DFT results

Q: What does r²SCAN give for apatite-type BrO$_{12}$Sr$_5$V$_3$ (at 300 K)?
A: The κ$_{lat}$ (c axis) is 1.3 W/(m K).

Q: What does r²SCAN give for Mn2Fe(CN)6 [P-31m] (at 300 K)?
A: The a-axis lattice thermal conductivity is 4.2 W/(m K), the κ$_{lat}$ (b axis) is 4.2 W/(m K) and the κ$_{lat}$ (c axis) is 4.4 W/(m K).